Relaxed structures from a DFT study of an O vacancy near the interface of HfO2/SiO2 on Si(110)

They can include metastable forms and reference structures, such as a clean host or a free molecule. Learned potentials proposed many of the starting structures, and made any amorphous part.

A periodic cell (H4Hf34O129Si122, charge +2), relaxed in r2SCAN:
289
Lattice="10.8885 0 0 0 11.549 0 -0.6497 0.8591 35.8661" pbc="T T T"
Si 2.388 5.85 0.152
Si 2.541 9.873 0.227
Si 6.747 3.973 0.346
Si 8.015 6.009 0.265
Si 1.164 7.92 0.302
Si 6.692 7.985 0.261
Si 7.89 10.045 0.344
Si 6.479 0.395 0.53
Si 2.576 2.146 0.462
Si 8.098 2.058 0.519
Si 1.081 3.949 0.545
Si 1.218 0.235 0.559
Si 3.905 5.975 2.083
Si 5.292 7.915 2.185
Si 3.866 9.819 2.224
Si 5.347 4.079 2.279
Si 9.323 5.997 2.276
Si 10.722 7.924 2.284
Si 9.314 9.867 2.28
Si 5.168 0.217 2.416
Si 9.422 2.112 2.432
Si 3.913 2.2 2.382
Si 10.762 0.176 2.463
Si 10.691 4.062 2.469
Si 2.584 5.997 4.127
Si 6.645 4.091 4.238
Si 8 6.006 4.219
Si 1.173 7.911 4.219
Si 6.597 7.915 4.167
Si 2.559 9.806 4.21
Si 7.981 9.822 4.225
Si 1.23 0.206 4.33
Si 6.618 0.208 4.267
Si 7.977 2.13 4.277
Si 2.537 2.167 4.284
Si 1.195 4.109 4.34
Si 3.896 6.001 6.117
Si 5.271 7.904 6.111
Si 5.272 0.216 6.188
Si 10.71 0.207 6.194
Si 3.914 2.162 6.189
Si 9.351 2.154 6.211
Si 5.279 4.076 6.151
Si 9.344 6.013 6.158
Si 10.727 7.913 6.163
Si 3.916 9.843 6.155
Si 9.337 9.836 6.168
Si 10.714 4.082 6.263
Si 6.596 7.918 8.044
Si 1.198 0.228 8.083
Si 6.615 0.232 8.124
Si 2.555 2.15 8.11
Si 7.999 2.146 8.149
Si 6.622 4.078 8.082
Si 2.56 5.989 8.097
Si 7.986 5.996 8.074
Si 1.208 7.938 8.078
Si 2.571 9.846 8.104
Si 7.968 9.828 8.101
Si 1.186 4.083 8.21
Si 9.41 6.028 9.947
Si 10.693 11.741 9.949
Si 5.274 4.058 10.012
Si -0.139 7.941 9.997
Si 5.237 7.911 9.969
Si 9.33 9.851 10.03
Si 5.256 11.777 10.048
Si 3.862 2.171 10.072
Si 9.381 2.158 10.09
Si 3.885 5.972 10.067
Si 3.886 9.863 10.084
Si -0.16 4.086 10.183
Si 6.817 4.084 11.79
Si 8.103 6.011 11.846
Si 6.731 7.914 11.754
Si 2.323 2.198 11.889
Si 1.222 7.897 11.912
Si 1.086 11.767 11.868
Si 6.648 11.793 11.947
Si 8.052 2.106 12.034
Si 8.068 9.845 12.03
Si 2.514 9.853 12.046
Si 2.538 5.955 12.053
Si 0.995 4.122 12.291
Si 5.362 4.098 13.527
Si 3.791 2.373 13.624
Si 5.119 0.45 13.7
Si 5.454 7.985 13.661
Si -0.068 7.759 13.835
Si 4.128 9.897 13.807
Si -0.201 11.877 13.808
Si 4.064 6.046 13.856
Si 9.245 6.021 13.882
Si 9.56 9.75 13.959
Si 9.106 2.027 14.181
Si 10.437 4.061 14.414
O 6.518 8.343 14.838
O 1.024 0.748 14.877
H 8.23 6.288 14.937
H 5.713 0.865 14.976
O 3.277 2.835 15.141
O 5.655 3.968 15.176
O 0.903 7.562 15.183
O 3.548 5.498 15.342
O 8.137 1.54 15.428
O 8.828 9.384 15.389
O 4.026 9.47 15.402
Si 4.15 4.041 15.883
Si 7.296 9.251 15.931
O 0.72 10.01 15.863
O 6.814 10.804 16.006
Si 1.313 11.47 16.227
Si 1.019 8.54 16.472
Si 7.538 0.585 16.637
O 2.859 11.325 16.652
Si -0.22 4.374 16.891
Si 3.522 9.857 16.884
O 2.455 8.658 17.206
O 9.272 5.144 17.269
O 7.094 8.507 17.317
O 4.13 3.865 17.446
O 0.545 0.476 17.498
O 6.436 1.37 17.54
O -0.307 2.884 17.529
O -0.093 8.224 17.564
O 8.717 11.633 17.617
O 0.92 5.184 17.727
O 4.539 9.945 18.127
Si 0.485 1.798 18.417
Si 8.586 5.695 18.615
O 6.998 5.877 18.58
O 1.938 2.247 18.978
O 8.973 7.292 18.974
Si 6.474 1.775 19.128
Si 10.448 8.01 19.117
Hf 6.838 7.92 19.169
O 7.259 3.155 19.305
Hf 3.641 3.694 19.36
Si 1.151 5.453 19.354
Hf 9.114 11.143 19.49
O 2.729 5.473 19.578
O 4.763 7.896 19.655
Si 4.222 9.474 19.677
O -0.248 1.194 19.762
O 4.984 2.016 19.792
O 0.551 6.92 19.756
O 7.708 9.609 19.85
O 10.353 9.418 19.918
O 7.252 0.597 19.971
O 8.941 4.983 20.025
O 2.725 9.813 20.121
O 0.476 4.298 20.264
O 4.977 4.828 20.485
Hf 6.961 4.547 20.697
O 5.224 10.094 20.779
O 6.729 6.727 20.981
Hf 1.589 1.479 21.088
O 2.973 2.967 21.142
Hf 4.543 6.682 21.468
O 9.026 11.265 21.517
Hf 6.914 10.747 21.619
Hf 10.095 4.61 21.821
O 3.158 12.038 21.816
Hf 4.571 2.098 21.998
O 6.366 3.074 22.039
O 9.566 7.432 22.017
O 3.105 7.972 22.003
O 0.714 11.196 21.962
Hf 2.489 10.004 22.14
Hf 10.002 9.419 22.196
O 8.094 5.01 22.477
O 9.429 2.848 22.626
O 7.814 9.185 22.576
O 5.661 12.007 22.615
O 0.996 2.182 22.828
O 0.545 5.518 22.847
O 3.413 5.573 22.763
Hf 7.779 7.107 22.784
O 0.95 8.765 22.911
O 5.641 7.402 23.095
Hf 10.129 0.869 23.219
Hf 1.774 6.951 23.409
O 3.741 2.899 23.725
Hf 7.577 2.907 23.717
O 3.787 10.015 23.756
O 8.227 0.966 23.873
O 9.792 10.472 23.866
O 5.981 4.697 24.415
Hf 4.013 4.842 24.522
Hf 4.881 8.488 24.619
O 6.301 10.117 24.595
Hf 4.982 11.67 24.569
Hf 1.905 2.296 24.741
O 8.355 6.733 24.726
O 6.04 1.885 24.766
O 3.337 7.107 24.796
O 0.185 1.132 24.996
O 3.139 0.765 25.247
O 2.071 4.283 25.257
O 0.678 6.779 25.303
Hf 8.292 10.521 25.39
O 7.961 3.518 25.613
Hf 7.158 5.445 25.987
O 5.867 7.078 25.985
O 9.757 9.226 26.001
Hf 9.81 7.34 26.097
O 8.867 12.016 26.474
O 3.887 5.416 26.638
O 4.526 9.234 26.588
O 5.299 11.804 26.625
Hf 6.452 2.343 26.715
Hf 1.741 5.683 26.792
O 1.598 2.038 26.869
O 7.382 9.785 27.04
Hf -0.108 12.052 27.035
O 4.402 2.558 27.162
O 8.586 6.143 27.309
Hf 3.261 0.785 27.39
O 6.226 4.28 27.369
O 1.74 10.829 27.365
O 0.137 4.65 27.549
Hf 4.471 7.331 27.454
O 2.46 7.556 27.583
Hf 5.756 10.193 27.907
O -0.089 7.38 27.951
Hf 1.125 9.037 28.247
Hf 4.394 4.171 28.395
O -0.426 1.734 28.479
O 6.805 1.694 28.52
O 2.455 4.553 28.456
O -0.507 10.436 28.466
Hf 1.035 3.035 28.674
Hf 9.771 5.661 28.95
O 5.369 8.495 28.936
O 4.902 6.046 29.023
O 4.303 11.425 28.997
O 2.636 1.825 29.241
O 8.012 11.302 29.6
O 8.254 4.616 29.714
Si 9.469 10.624 29.8
Si 7.3 1.17 29.95
O 0.195 4.325 30.121
O 1.723 8.967 30.071
O 4.67 3.285 30.303
O 9.125 9.159 30.29
Hf 4.101 1.128 30.561
O 8.345 2.182 30.633
O 9.756 6.741 30.621
Hf 5.351 7.205 30.626
O 6.027 0.913 30.908
O -0.527 11.448 30.869
Si 8.167 3.738 31.059
O 7.217 7.48 31.073
Si 8.773 7.879 31.178
O 3.982 8.387 31.37
Si 2.389 8.48 31.479
O 0.412 2.29 31.633
Si 0.044 3.878 31.686
Si 5.182 4.041 31.692
O 4.805 5.584 31.709
O 6.78 3.895 31.87
O 1.782 7.032 31.897
Si -0.251 0.876 32.104
O 9.385 4.079 32.105
O 3.264 11.781 32.107
O 1.091 4.638 32.664
O 9.022 8.335 32.722
O 1.993 9.491 32.674
O 4.422 3.104 32.815
O 9.262 1.112 32.93
Si 2.256 11.022 33.109
O 0.82 11.756 33.106
Si 1.284 6.179 33.156
O -0.17 6.615 33.699
Si 9.583 7.684 34.058
Si 4.342 3.068 34.43
Si 8.949 1.163 34.493
O 2.274 6.39 34.464
O 2.734 10.961 34.687
O 8.13 2.505 34.928
O 2.8 3.085 34.931
O 8.412 6.908 34.873
H 5.13 8.814 34.945
O 8.163 11.347 34.915
O 5.013 1.702 35.02
O 5.101 4.413 34.962
O 10.238 8.841 34.997
O -0.532 1.268 35.25
H -0.54 4.611 35.299

A periodic cell (H4Hf34O129Si122, charge +1, net moment 1 μB), relaxed in r2SCAN:
289
Lattice="10.8885 0 0 0 11.549 0 -0.6497 0.8591 35.8661" pbc="T T T"
Si 2.388 5.854 0.164
Si 2.536 9.875 0.238
Si 6.751 3.974 0.348
Si 8.013 6.012 0.27
Si 1.169 7.918 0.308
Si 6.698 7.988 0.268
Si 7.893 10.049 0.351
Si 6.486 0.393 0.536
Si 2.578 2.147 0.472
Si 8.096 2.062 0.526
Si 1.222 0.237 0.565
Si 1.09 3.949 0.553
Si 3.911 5.975 2.087
Si 5.293 7.919 2.191
Si 3.872 9.818 2.228
Si 5.347 4.082 2.28
Si 9.326 5.995 2.277
Si 10.719 7.927 2.285
Si 9.318 9.867 2.284
Si 5.171 0.219 2.418
Si 9.425 2.113 2.435
Si 3.919 2.197 2.387
Si 10.759 0.182 2.465
Si 10.688 4.067 2.47
Si 2.583 6 4.129
Si 6.649 4.09 4.237
Si 8.001 6.01 4.22
Si 1.177 7.91 4.22
Si 6.602 7.912 4.171
Si 2.56 9.809 4.213
Si 7.983 9.823 4.229
Si 1.233 0.204 4.329
Si 6.624 0.205 4.267
Si 7.977 2.133 4.28
Si 2.536 2.171 4.286
Si 1.196 4.107 4.339
Si 5.279 4.078 6.15
Si 3.9 5.999 6.117
Si 5.271 7.907 6.113
Si 5.273 0.217 6.185
Si 10.712 0.209 6.195
Si 3.919 2.158 6.185
Si 9.354 2.151 6.21
Si 9.347 6.01 6.158
Si 10.729 7.914 6.164
Si 3.921 9.839 6.154
Si 9.342 9.834 6.17
Si 10.715 4.084 6.263
Si 6.598 7.916 8.046
Si 1.205 0.222 8.081
Si 6.617 0.23 8.119
Si 2.56 2.149 8.107
Si 7.998 2.148 8.148
Si 6.625 4.075 8.079
Si 2.563 5.989 8.096
Si 7.984 6 8.071
Si 1.213 7.934 8.079
Si 2.574 9.846 8.102
Si 7.969 9.831 8.102
Si 1.194 4.076 8.204
Si 9.413 6.021 9.939
Si 10.697 11.746 9.946
Si 5.277 4.057 10.009
Si -0.142 7.942 9.994
Si 5.239 7.912 9.97
Si 9.338 9.848 10.026
Si 5.258 11.777 10.046
Si 3.866 2.167 10.067
Si 9.389 2.152 10.08
Si 3.892 5.967 10.064
Si 3.89 9.859 10.083
Si -0.162 4.09 10.168
Si 6.821 4.071 11.79
Si 8.101 6.006 11.834
Si 6.737 7.905 11.756
Si 2.328 2.204 11.891
Si 1.227 7.892 11.906
Si 1.095 11.767 11.863
Si 6.654 11.786 11.94
Si 8.057 2.105 12.024
Si 2.542 5.961 12.046
Si 8.066 9.845 12.022
Si 2.51 9.858 12.042
Si 1.001 4.12 12.271
Si 5.363 4.103 13.526
Si 3.801 2.37 13.621
Si 5.116 0.451 13.686
Si 5.447 7.991 13.652
Si 4.077 6.038 13.845
Si -0.07 7.761 13.823
Si 4.131 9.894 13.792
Si -0.198 11.873 13.8
Si 9.244 6.021 13.871
Si 9.56 9.746 13.947
Si 9.113 2.017 14.171
Si 10.431 4.061 14.399
O 1.029 0.738 14.878
H 8.231 6.297 14.925
O 6.502 8.338 14.851
H 5.738 0.828 14.96
O 3.279 2.833 15.143
O 5.66 3.96 15.181
O 0.897 7.559 15.183
O 3.554 5.502 15.342
O 8.142 1.533 15.429
O 8.821 9.392 15.382
O 4.008 9.486 15.397
Si 4.152 4.042 15.872
Si 7.294 9.248 15.923
O 0.713 10.007 15.88
O 6.808 10.797 16.033
Si 1.306 11.467 16.23
Si 1.018 8.533 16.468
Si 7.535 0.586 16.632
O 2.845 11.324 16.685
Si -0.221 4.377 16.874
Si 3.514 9.855 16.879
O 2.453 8.651 17.208
O 9.274 5.151 17.273
O 7.107 8.503 17.319
O 4.127 3.871 17.443
O 0.532 0.482 17.499
O 6.437 1.375 17.542
O -0.315 2.896 17.541
O -0.091 8.215 17.569
O 8.711 11.641 17.627
O 0.916 5.182 17.731
O 4.537 9.935 18.124
Si 0.477 1.804 18.415
Si 8.589 5.695 18.617
O 6.999 5.873 18.592
O 1.933 2.25 18.98
O 8.97 7.292 18.984
Si 6.474 1.775 19.126
Si 10.449 8.008 19.118
Hf 6.839 7.922 19.159
O 7.261 3.153 19.313
Hf 3.638 3.694 19.346
Si 1.147 5.45 19.353
Hf 9.116 11.146 19.487
O 2.725 5.471 19.585
O 4.761 7.892 19.658
Si 4.218 9.47 19.671
O -0.248 1.198 19.766
O 4.983 2.018 19.793
O 0.546 6.916 19.765
O 10.352 9.416 19.922
O 7.706 9.61 19.855
O 7.25 0.598 19.974
O 8.942 4.984 20.031
O 2.72 9.807 20.12
O 0.476 4.295 20.271
O 4.974 4.827 20.485
Hf 6.959 4.55 20.695
O 5.216 10.094 20.776
O 6.723 6.727 20.986
Hf 1.586 1.486 21.083
O 2.971 2.968 21.14
Hf 4.54 6.68 21.462
O 9.023 11.266 21.519
Hf 6.91 10.745 21.61
Hf 10.093 4.611 21.821
O 3.154 12.038 21.81
Hf 4.568 2.098 21.99
O 6.362 3.075 22.041
O 9.561 7.433 22.021
O 3.102 7.971 22.005
O 0.711 11.197 21.963
Hf 2.486 10.005 22.135
Hf 9.997 9.419 22.193
O 8.09 5.009 22.481
O 9.426 2.847 22.626
O 7.809 9.187 22.58
O 5.657 12.006 22.613
O 0.993 2.182 22.829
O 3.409 5.574 22.765
Hf 7.773 7.108 22.782
O 0.541 5.52 22.85
O 0.946 8.766 22.909
O 5.635 7.404 23.097
Hf 10.128 0.868 23.214
Hf 1.772 6.953 23.407
O 3.736 2.897 23.724
Hf 7.575 2.908 23.715
O 3.782 10.017 23.754
O 8.226 0.968 23.876
O 9.791 10.472 23.866
O 5.974 4.699 24.416
Hf 4.006 4.839 24.521
Hf 4.874 8.49 24.617
O 6.295 10.119 24.597
Hf 4.978 11.672 24.566
Hf 1.901 2.293 24.741
O 8.348 6.732 24.727
O 6.036 1.886 24.764
O 3.33 7.111 24.797
O 0.182 1.13 24.995
O 3.136 0.764 25.248
O 2.065 4.281 25.257
O 0.673 6.779 25.304
Hf 8.287 10.523 25.385
O 7.954 3.52 25.612
Hf 7.152 5.448 25.985
O 5.862 7.08 25.985
O 9.751 9.224 25.998
Hf 9.805 7.339 26.095
O 8.864 12.013 26.474
O 3.88 5.417 26.637
O 4.52 9.236 26.589
O 5.298 11.807 26.625
Hf 6.443 2.347 26.712
Hf 1.736 5.682 26.792
O 1.593 2.036 26.87
O 7.377 9.783 27.035
Hf -0.111 12.051 27.034
O 4.394 2.56 27.16
O 8.581 6.142 27.308
Hf 3.258 0.785 27.393
O 6.218 4.284 27.367
O 1.734 10.829 27.367
O 0.133 4.649 27.549
Hf 4.465 7.332 27.454
O 2.454 7.556 27.584
O -0.094 7.379 27.948
Hf 5.754 10.193 27.908
Hf 1.117 9.036 28.25
Hf 4.389 4.17 28.399
O -0.433 1.736 28.476
O 6.797 1.709 28.52
O 2.45 4.55 28.456
O -0.514 10.433 28.466
Hf 1.029 3.034 28.68
O 5.37 8.493 28.934
Hf 9.765 5.661 28.952
O 4.894 6.047 29.022
O 4.3 11.426 28.996
O 2.631 1.822 29.241
O 8 11.306 29.581
O 8.249 4.614 29.712
Si 9.455 10.625 29.797
Si 7.293 1.174 29.946
O 0.189 4.329 30.119
O 1.712 8.961 30.072
O 4.661 3.285 30.305
O 9.098 9.163 30.286
Hf 4.095 1.127 30.568
O 8.34 2.182 30.63
O 9.747 6.75 30.613
Hf 5.344 7.201 30.63
O 6.022 0.911 30.904
O -0.547 11.451 30.865
Si 8.162 3.738 31.059
O 7.21 7.474 31.077
Si 8.765 7.882 31.184
O 3.975 8.387 31.36
Si 2.381 8.475 31.482
O 0.401 2.289 31.618
Si 0.04 3.879 31.686
Si 5.174 4.037 31.699
O 4.798 5.581 31.706
O 6.773 3.895 31.864
O 1.781 7.025 31.896
Si -0.262 0.877 32.104
O 9.38 4.081 32.1
O 3.261 11.772 32.103
O 1.09 4.636 32.659
O 9.021 8.341 32.721
O 1.987 9.489 32.671
O 4.417 3.098 32.817
O 9.258 1.118 32.933
Si 2.251 11.018 33.115
O 0.817 11.754 33.089
Si 1.278 6.177 33.162
O -0.184 6.611 33.677
Si 9.581 7.686 34.062
Si 4.344 3.067 34.441
Si 8.955 1.166 34.505
O 2.264 6.393 34.464
O 2.725 10.96 34.686
O 8.135 2.506 34.933
O 2.801 3.083 34.934
O 8.408 6.913 34.869
H 5.139 8.822 34.949
O 8.177 11.345 34.921
O 5.019 1.701 35.019
O 5.106 4.416 34.954
O 10.25 8.84 34.989
O -0.515 1.277 35.237
H -0.526 4.623 35.299

A periodic cell (H4Hf34O129Si122), relaxed in r2SCAN:
289
Lattice="10.8885 0 0 0 11.549 0 -0.6497 0.8591 35.8661" pbc="T T T"
Si 2.443 5.864 0.139
Si 6.751 7.992 0.234
Si 2.573 9.877 0.244
Si 6.791 3.97 0.324
Si 8.049 6.01 0.25
Si 1.216 7.919 0.304
Si 7.949 10.047 0.33
Si 1.262 0.243 0.545
Si 6.539 0.383 0.514
Si 2.621 2.145 0.464
Si 8.135 2.062 0.501
Si 1.146 3.952 0.49
Si 3.975 5.985 2.049
Si 9.373 5.999 2.24
Si 5.351 7.932 2.16
Si 3.929 9.822 2.21
Si 5.4 4.088 2.257
Si 10.767 7.931 2.268
Si 9.376 9.868 2.256
Si 5.228 0.222 2.393
Si 10.804 0.19 2.437
Si 9.476 2.118 2.396
Si 3.982 2.198 2.36
Si 10.732 4.075 2.389
Si 2.644 6.015 4.077
Si 6.669 7.922 4.138
Si 6.694 0.207 4.232
Si 8.039 2.14 4.248
Si 2.595 2.184 4.249
Si 1.26 4.116 4.231
Si 6.714 4.095 4.211
Si 8.056 6.023 4.18
Si 1.238 7.918 4.191
Si 2.615 9.822 4.185
Si 8.05 9.833 4.2
Si 1.298 0.214 4.284
Si 5.34 0.229 6.142
Si 3.994 2.161 6.139
Si -0.105 4.101 6.13
Si 5.341 4.09 6.121
Si 3.978 6.014 6.052
Si 9.419 6.021 6.098
Si -0.089 7.928 6.14
Si 5.332 7.934 6.071
Si 3.986 9.848 6.114
Si 9.423 9.853 6.133
Si -0.091 0.223 6.157
Si 9.434 2.157 6.164
Si 1.302 0.216 8.039
Si 1.298 4.08 8.007
Si 6.697 4.083 8.05
Si 2.66 6.003 8.023
Si 8.024 6.035 7.982
Si 6.684 7.955 7.988
Si 6.682 0.262 8.075
Si 2.647 2.158 8.064
Si 8.071 2.171 8.101
Si 1.296 7.935 8.052
Si 2.672 9.842 8.08
Si 8.041 9.869 8.054
Si 9.452 6.036 9.818
Si -0.103 4.134 9.861
Si -0.13 11.762 9.872
Si 5.323 0.271 10.01
Si 9.473 2.162 10.019
Si 5.394 4.059 10.017
Si 4.06 6.002 9.952
Si 5.414 7.916 9.96
Si -0.076 7.954 9.959
Si 9.409 9.848 9.975
Si 4.031 9.859 10.046
Si 3.902 2.212 10.066
Si 6.946 4.008 11.841
Si 8.325 5.892 11.842
Si 6.865 7.8 11.834
Si 1.356 8.008 11.847
Si 1.159 11.823 11.776
Si 2.293 2.339 11.887
Si 1.059 4.406 11.86
Si 2.69 6.099 11.855
Si 8.091 9.805 11.95
Si 6.724 11.773 11.899
Si 8.199 2.042 12.028
Si 2.626 9.964 11.968
Si 10.235 5.458 13.255
Si 5.413 4.1 13.528
Si 5.166 0.465 13.639
Si 3.821 2.376 13.584
Si 5.441 7.969 13.672
Si -0.082 11.604 13.732
Si 4.102 6.004 13.756
Si 0.065 7.674 13.768
Si 4.168 9.92 13.79
Si 9.515 9.549 13.856
Si 9.22 1.751 14.227
O 1.288 11.755 14.697
H 5.815 0.821 14.909
Si 9.727 3.946 14.948
O 6.381 8.181 15.002
O 3.283 2.797 15.12
O 5.636 3.965 15.205
O 3.499 5.48 15.241
O 0.867 7.777 15.227
H 8.303 4.246 15.295
O 8.742 9.272 15.296
O 8.165 1.231 15.398
O 3.865 9.651 15.405
Si 4.105 4.047 15.832
Si 7.265 9.124 15.962
O 6.741 10.656 16.134
Si 1.256 11.496 16.281
O 0.408 10.127 16.456
Si 0.897 8.589 16.619
Si 7.533 0.431 16.666
Si 3.44 9.861 16.933
O 0.498 1.152 16.988
O 2.696 11.306 16.98
Si 10.424 4.363 17.161
O 2.394 8.646 17.241
O 4.043 3.92 17.419
O 9.194 5.386 17.449
O 7.184 8.423 17.399
O 6.498 1.322 17.567
O -0.114 7.982 17.698
O 8.723 11.501 17.663
O 0.821 5.085 17.88
O 10.193 3.036 18.083
O 4.517 9.863 18.148
Si 0.396 1.896 18.402
O 6.904 5.902 18.744
Si 8.493 5.781 18.804
O 1.85 2.333 18.991
Si 6.471 1.766 19.14
O 8.878 7.344 19.224
Hf 6.752 7.962 19.236
Hf 3.603 3.687 19.325
Si 10.409 7.941 19.255
O 7.2 3.174 19.353
Si 1.079 5.378 19.488
Hf 9.101 11.077 19.53
O -0.126 0.933 19.635
O 2.664 5.434 19.668
O 4.673 7.859 19.717
Si 4.168 9.45 19.704
O 4.957 1.998 19.778
O 0.457 6.828 19.944
O 7.676 9.614 19.937
O 7.251 0.61 20.018
O 10.356 9.378 20.009
O 8.879 4.994 20.159
O 2.682 9.806 20.162
O 0.431 4.241 20.448
O 4.913 4.806 20.542
Hf 6.89 4.538 20.768
O 5.213 10.063 20.777
Hf 1.549 1.468 21.076
O 2.938 2.939 21.13
O 6.648 6.736 21.079
Hf 4.482 6.665 21.511
O 9.007 11.262 21.566
Hf 6.885 10.758 21.65
O 3.111 12.023 21.805
Hf 10.03 4.644 21.94
Hf 4.522 2.085 21.983
O 0.671 11.187 22.02
O 6.318 3.044 22.086
O 9.511 7.414 22.139
O 3.048 7.966 22.058
Hf 2.429 9.998 22.175
Hf 9.953 9.41 22.272
O 8 4.998 22.58
O 5.596 11.993 22.637
O 9.39 2.86 22.708
O 7.765 9.198 22.652
O 0.963 2.155 22.836
O 3.354 5.567 22.82
Hf 7.703 7.107 22.861
O 0.496 5.513 22.977
O 0.901 8.763 22.976
Hf 10.091 0.867 23.248
O 5.568 7.394 23.171
Hf 1.731 6.954 23.473
O 3.705 2.883 23.733
Hf 7.527 2.908 23.766
O 3.724 10.02 23.792
O 8.17 0.952 23.883
O 9.767 10.486 23.928
O 5.934 4.672 24.481
Hf 3.97 4.82 24.557
O 6.23 10.122 24.645
Hf 4.919 11.681 24.591
Hf 4.814 8.499 24.667
O 6.006 1.869 24.816
Hf 1.858 2.294 24.75
O 8.301 6.696 24.791
O 3.281 7.106 24.863
O 0.141 1.153 25.025
O 3.079 0.771 25.268
O 2.038 4.273 25.289
O 0.639 6.793 25.369
Hf 8.226 10.536 25.414
O 7.919 3.507 25.667
Hf 7.11 5.435 26.05
O 5.831 7.081 26.033
O 9.641 9.194 26.013
Hf 9.757 7.322 26.149
O 8.835 12.029 26.487
O 4.463 9.229 26.634
O 3.863 5.404 26.67
O 5.211 11.797 26.651
Hf 6.415 2.329 26.759
Hf 1.716 5.678 26.82
O 1.559 2.049 26.898
O 7.326 9.851 27.091
Hf -0.147 12.071 27.058
O 4.369 2.563 27.193
Hf 3.216 0.796 27.423
O 6.207 4.256 27.443
O 8.538 6.135 27.367
O 1.708 10.836 27.382
Hf 4.433 7.326 27.494
O 0.106 4.666 27.576
O 2.417 7.542 27.623
Hf 5.687 10.207 27.947
O -0.149 7.411 28.004
Hf 1.099 9.042 28.274
Hf 4.358 4.17 28.435
O 6.781 1.596 28.529
O -0.468 1.753 28.5
O 2.42 4.561 28.492
O 10.355 10.451 28.462
Hf 1.005 3.04 28.711
Hf 9.749 5.671 29
O 5.342 8.492 28.959
O 4.258 11.438 29.034
O 4.874 6.047 29.056
O 2.614 1.848 29.272
O 8.015 11.273 29.69
O 8.235 4.62 29.753
Si 9.487 10.624 29.829
Si 7.287 1.143 29.983
O 0.172 4.341 30.14
O 1.737 8.99 30.078
O 4.682 3.294 30.319
O 9.206 9.14 30.3
Hf 4.088 1.147 30.602
O 8.324 2.182 30.628
O 9.739 6.724 30.68
Hf 5.353 7.209 30.656
O 6.011 0.905 30.937
O -0.479 11.456 30.859
Si 8.164 3.728 31.09
O 7.22 7.532 31.065
Si 8.782 7.896 31.214
O 3.994 8.405 31.384
Si 2.398 8.483 31.486
O 0.437 2.296 31.611
Si 0.051 3.881 31.706
Si 5.19 4.037 31.721
O 4.825 5.585 31.733
O 6.785 3.887 31.907
O 1.81 7.018 31.855
Si -0.218 0.88 32.106
O 9.39 4.053 32.127
O 3.277 11.751 32.11
O 1.11 4.644 32.657
O 9.013 8.372 32.745
O 1.984 9.479 32.681
O 4.421 3.076 32.805
O 9.292 1.118 32.911
Si 1.309 6.192 33.142
Si 2.273 11.004 33.132
O 0.851 11.761 33.099
O -0.152 6.647 33.631
Si 9.612 7.701 34.065
Si 4.377 3.048 34.436
O 2.307 6.419 34.424
Si 8.998 1.173 34.49
O 2.768 10.946 34.686
O 8.168 2.51 34.899
O 2.835 3.061 34.915
O 5.141 4.403 34.927
O 8.457 6.892 34.856
H 5.194 8.837 34.912
O 8.235 11.344 34.898
O 5.065 1.684 34.993
O -0.6 8.849 34.987
O -0.467 1.304 35.207
H -0.426 4.624 35.202
